ScV3Ru4 in P4/mmm; MACE-MPA-0 (machine-learned potential); Hill-averaged shear modulus G_H: 90.34 GPa; polycrystalline Young's modulus (Hill): 239.1 GPa; elastic modulus C11: 353.4 GPa; elastic modulus C12: 166.1 GPa; elastic modulus C13: 166.3 GPa; elastic modulus C33: 327.9 GPa
MoZr4 in C2/m; PET-OMAD-S (machine-learned potential); Hill-averaged shear modulus G_H: 24.91 GPa; polycrystalline Young's modulus (Hill): 68.91 GPa; Poisson's ratio (Voigt–Reuss–Hill average): 0.383; polycrystalline longitudinal sound velocity: 4.184 km s⁻¹; v_t (polycrystal): 1.821 km s⁻¹; Debye temperature from elastic wave velocities: 224.2 K
Pb2Se3Sr in P-3m1; PET-MAD-S 1.6 (machine-learned potential); Hill-averaged shear modulus G_H: 26.42 GPa; polycrystalline Young's modulus (Hill): 66.89 GPa; elastic modulus C11: 80.79 GPa; elastic modulus C12: 26.25 GPa; elastic modulus C13: 36.23 GPa; elastic modulus C33: 69.41 GPa
Ba2Cl2S in P-3m1; optB88-vdW; Hill-averaged shear modulus G_H: 15.03 GPa; polycrystalline Young's modulus (Hill): 39.52 GPa; elastic modulus C11: 55.28 GPa; elastic modulus C12: 29.88 GPa; elastic modulus C13: 27.86 GPa
TaIr in Pnma; PET-OMat-S (machine-learned potential); Hill-averaged shear modulus G_H: 100.4 GPa; polycrystalline Young's modulus (Hill): 265.1 GPa; Poisson's ratio (Voigt–Reuss–Hill average): 0.320; polycrystalline longitudinal sound velocity: 4.486 km s⁻¹; v_t (polycrystal): 2.307 km s⁻¹; Debye temperature from elastic wave velocities: 302.6 K
Si8TaW3 in P4/mmm; PET-OMAD-S (machine-learned potential); Hill-averaged shear modulus G_H: 155.0 GPa; polycrystalline Young's modulus (Hill): 371.2 GPa; elastic modulus C11: 355.5 GPa; elastic modulus C12: 128.5 GPa; elastic modulus C13: 102.8 GPa; elastic modulus C33: 468.5 GPa
Au4Cs3I2Rb3 in C2/m; MACE-MPA-0 (machine-learned potential); Hill-averaged shear modulus G_H: 4.95 GPa; polycrystalline Young's modulus (Hill): 12.62 GPa; maximum zone-centre phonon frequency ω_max of the modelled cell: 88.59 1/cm; mixing enthalpy with respect to Immm Cs3Au2I and Immm Rb3Au2I: 2.809 meV/atom; Poisson's ratio (Voigt–Reuss–Hill average): 0.274; polycrystalline longitudinal sound velocity: 1.823 km s⁻¹
As3Ba4BiO10 in P1; SevenNet-0+D3(BJ) (machine-learned potential); Hill-averaged shear modulus G_H: 18.70 GPa; polycrystalline Young's modulus (Hill): 48.33 GPa; Poisson's ratio (Voigt–Reuss–Hill average): 0.292; polycrystalline longitudinal sound velocity: 3.291 km s⁻¹; v_t (polycrystal): 1.784 km s⁻¹; Debye temperature from elastic wave velocities: 226.4 K
InGaAl2Sb4 in I-4; PET-OMat-S (machine-learned potential); Hill-averaged shear modulus G_H: 25.13 GPa; polycrystalline Young's modulus (Hill): 63.68 GPa; elastic modulus C11: 68.45 GPa; elastic modulus C12: 33.99 GPa; elastic modulus C13: 34.24 GPa; elastic modulus C33: 68.15 GPa
HfO4Sn in P21/m; DFT (PBEsol); Hill-averaged shear modulus G_H: 66.95 GPa; polycrystalline Young's modulus (Hill): 176.6 GPa; Poisson's ratio (Voigt–Reuss–Hill average): 0.319; polycrystalline longitudinal sound velocity: 5.363 km s⁻¹; v_t (polycrystal): 2.765 km s⁻¹
HgSTe4Zn4 in R3m; MACE-MPA-0 (machine-learned potential); Hill-averaged shear modulus G_H: 18.11 GPa; polycrystalline Young's modulus (Hill): 47.84 GPa; elastic modulus C11: 69.30 GPa; elastic modulus C12: 33.73 GPa; elastic modulus C13: 26.03 GPa; elastic modulus C33: 90.79 GPa
BeHgTe3Zn in Imm2; PET-OMAD-S (machine-learned potential); Hill-averaged shear modulus G_H: 20.57 GPa; polycrystalline Young's modulus (Hill): 54.19 GPa; Poisson's ratio (Voigt–Reuss–Hill average): 0.317; polycrystalline longitudinal sound velocity: 3.433 km s⁻¹; v_t (polycrystal): 1.776 km s⁻¹; Debye temperature from elastic wave velocities: 195.1 K
Cd2InLiSeTe3 in Cm; PET-MAD-S 1.6+D3(BJ) (machine-learned potential); Hill-averaged shear modulus G_H: 13.39 GPa; polycrystalline Young's modulus (Hill): 35.61 GPa; maximum zone-centre phonon frequency ω_max of the modelled cell: 354.2 1/cm; mixing enthalpy with respect to I-42m LiCd2InTe4 and I-42m LiCd2InSe4: 6.458 meV/atom; Poisson's ratio (Voigt–Reuss–Hill average): 0.330; polycrystalline longitudinal sound velocity: 3.151 km s⁻¹
BiK2LaSe4 in P2/m; PET-MAD-S 1.6 (machine-learned potential); Hill-averaged shear modulus G_H: 19.66 GPa; polycrystalline Young's modulus (Hill): 49.14 GPa; maximum zone-centre phonon frequency ω_max of the modelled cell: 158.9 1/cm; Poisson's ratio (Voigt–Reuss–Hill average): 0.250; polycrystalline longitudinal sound velocity: 3.473 km s⁻¹; v_t (polycrystal): 2.006 km s⁻¹
MgCu2SnSe3Te in Cm; SevenNet-l3i5 (machine-learned potential); Hill-averaged shear modulus G_H: 17.08 GPa; polycrystalline Young's modulus (Hill): 46.24 GPa; Poisson's ratio (Voigt–Reuss–Hill average): 0.354; polycrystalline longitudinal sound velocity: 3.870 km s⁻¹; v_t (polycrystal): 1.841 km s⁻¹; Debye temperature from elastic wave velocities: 207.8 K
Sc2TiO5 in Cmcm; PET-OMat-S (machine-learned potential); Hill-averaged shear modulus G_H: 65.62 GPa; polycrystalline Young's modulus (Hill): 173.1 GPa; Poisson's ratio (Voigt–Reuss–Hill average): 0.319; polycrystalline longitudinal sound velocity: 8.363 km s⁻¹; v_t (polycrystal): 4.311 km s⁻¹; Debye temperature from elastic wave velocities: 614.3 K
Cd2PbTe3 in Imm2; MACE-MPA-0 (machine-learned potential) (remark: doubtful: the cell is unstable against strain in DFT); Hill-averaged shear modulus G_H: 4.17 GPa; polycrystalline Young's modulus (Hill): 11.96 GPa; Poisson's ratio (Voigt–Reuss–Hill average): 0.433; polycrystalline longitudinal sound velocity: 2.535 km s⁻¹; v_t (polycrystal): 0.871 km s⁻¹; Debye temperature from elastic wave velocities: 85.52 K
CuSe2Tl in P-4m2; PET-OMAD-S (machine-learned potential); Hill-averaged shear modulus G_H: 19.35 GPa; polycrystalline Young's modulus (Hill): 52.04 GPa; elastic modulus C11: 87.94 GPa; elastic modulus C12: 32.05 GPa; elastic modulus C13: 48.90 GPa; elastic modulus C33: 67.65 GPa
CrPt4V in Pmmm; SevenNet-l3i5 (machine-learned potential); Hill-averaged shear modulus G_H: 66.81 GPa; polycrystalline Young's modulus (Hill): 183.1 GPa; Poisson's ratio (Voigt–Reuss–Hill average): 0.370; polycrystalline longitudinal sound velocity: 4.389 km s⁻¹; v_t (polycrystal): 1.993 km s⁻¹; Debye temperature from elastic wave velocities: 274.1 K
Hf2KLaO6 in P4/mmm; SevenNet-0 (machine-learned potential); Hill-averaged shear modulus G_H: 87.63 GPa; polycrystalline Young's modulus (Hill): 224.0 GPa; elastic modulus C11: 306.8 GPa; elastic modulus C12: 78.62 GPa; elastic modulus C13: 102.4 GPa; elastic modulus C33: 340.8 GPa
Pb4S3Se in Pm-3m; DFT (PBEsol); Hill-averaged shear modulus G_H: 31.38 GPa; polycrystalline Young's modulus (Hill): 79.75 GPa; maximum zone-centre phonon frequency ω_max of the modelled cell: 112.0 1/cm; mixing enthalpy with respect to Fm-3m PbSe and Fm-3m PbS: 10.27 meV/atom; Poisson's ratio (Voigt–Reuss–Hill average): 0.271; polycrystalline longitudinal sound velocity: 3.561 km s⁻¹
BaGaSr2 in P4/mmm; MACE-MPA-0 (machine-learned potential); Hill-averaged shear modulus G_H: 11.56 GPa; polycrystalline Young's modulus (Hill): 28.93 GPa; elastic modulus C11: 43.81 GPa; elastic modulus C12: 7.41 GPa; elastic modulus C13: 12.54 GPa; elastic modulus C33: 25.27 GPa
GeHg2P4Pb in I-4; PET-OMat-S (machine-learned potential); Hill-averaged shear modulus G_H: 26.25 GPa; polycrystalline Young's modulus (Hill): 68.05 GPa; elastic modulus C11: 78.32 GPa; elastic modulus C12: 44.34 GPa; elastic modulus C13: 44.96 GPa; elastic modulus C33: 76.22 GPa
AlCoRhNi in Pmmm; r2SCAN meta-GGA (remark: doubtful); Hill-averaged shear modulus G_H: 77.26 GPa; polycrystalline Young's modulus (Hill): 205.2 GPa; Poisson's ratio (Voigt–Reuss–Hill average): 0.328; polycrystalline longitudinal sound velocity: 6.004 km s⁻¹; v_t (polycrystal): 3.040 km s⁻¹; Debye temperature from elastic wave velocities: 439.6 K
Ni5O16V4Zn in C2/m; MACE-MPA-0 (machine-learned potential); Hill-averaged shear modulus G_H: 60.07 GPa; polycrystalline Young's modulus (Hill): 154.4 GPa; maximum zone-centre phonon frequency ω_max of the modelled cell: 853.5 1/cm; mixing enthalpy with respect to Cmce Zn3V2O8 and Cmce Ni3V2O8: 1.406 meV/atom; Poisson's ratio (Voigt–Reuss–Hill average): 0.285; polycrystalline longitudinal sound velocity: 6.574 km s⁻¹
AgAu3Sn in Cm; MACE-MPA-0 (machine-learned potential); Hill-averaged shear modulus G_H: 11.05 GPa; polycrystalline Young's modulus (Hill): 31.89 GPa; maximum zone-centre phonon frequency ω_max of the modelled cell: 113.0 1/cm; mixing enthalpy with respect to I4/m Ag4Sn and I4/m Au4Sn: -27.68 meV/atom; Poisson's ratio (Voigt–Reuss–Hill average): 0.443; polycrystalline longitudinal sound velocity: 2.763 km s⁻¹
Co2Ga3Ni in P4/mmm; PET-OMat-S (machine-learned potential); Hill-averaged shear modulus G_H: 54.21 GPa; polycrystalline Young's modulus (Hill): 146.4 GPa; elastic modulus C11: 222.7 GPa; elastic modulus C12: 116.9 GPa; elastic modulus C13: 153.5 GPa; elastic modulus C33: 178.7 GPa
GaHfZr in P63/mmc; PET-OMat-S (machine-learned potential); Hill-averaged shear modulus G_H: 57.23 GPa; polycrystalline Young's modulus (Hill): 145.9 GPa; elastic modulus C11: 190.6 GPa; elastic modulus C12: 91.75 GPa; elastic modulus C13: 58.84 GPa; elastic modulus C33: 175.5 GPa
CdHg2Zn2Se5 in I-4m2; PET-OMat-S (machine-learned potential); Hill-averaged shear modulus G_H: 18.64 GPa; polycrystalline Young's modulus (Hill): 49.41 GPa; elastic modulus C11: 76.39 GPa; elastic modulus C12: 24.36 GPa; elastic modulus C13: 40.00 GPa; elastic modulus C33: 63.10 GPa
Cs2H6IrK in Fm-3m; MACE-MPA-0 (machine-learned potential); Hill-averaged shear modulus G_H: 10.96 GPa; polycrystalline Young's modulus (Hill): 28.88 GPa; elastic modulus C11: 36.99 GPa; elastic modulus C12: 21.13 GPa; elastic modulus C44: 13.61 GPa; Poisson's ratio (Voigt–Reuss–Hill average): 0.318
In3Ta5 in Cmmm; PET-OMat-S (machine-learned potential); Hill-averaged shear modulus G_H: 58.35 GPa; polycrystalline Young's modulus (Hill): 154.7 GPa; Poisson's ratio (Voigt–Reuss–Hill average): 0.326; polycrystalline longitudinal sound velocity: 4.099 km s⁻¹; v_t (polycrystal): 2.084 km s⁻¹; Debye temperature from elastic wave velocities: 259.2 K
Hf2LiN3 in P-3m1; PET-OMat-S (machine-learned potential); Hill-averaged shear modulus G_H: 75.67 GPa; polycrystalline Young's modulus (Hill): 190.8 GPa; elastic modulus C11: 404.9 GPa; elastic modulus C12: 102.8 GPa; elastic modulus C13: 29.58 GPa; elastic modulus C33: 180.9 GPa